First-principles data

hydroxylated bixbyite Y2O3(111) surface with 3.1 bridging OH groups per nm², C atom (in C3H9Si; bonded to 3 H and Si; one of 3 alike) of the adsorbed product of the step O-H* + SiMe3(NMe2) → O-SiMe3* + HNMe2, surface coverage 0.52 nm⁻²
functional: r2SCAN ΔSCF on r2SCAN+rVV10 geometries
remark: not checked against measurements; the product may have lower forms
C 1s core-electron binding-energy shift excluding final-state relaxation, relative to C coordinated by 3 H and Si in gas-phase SiMe₃(NMe₂): -0.07 eV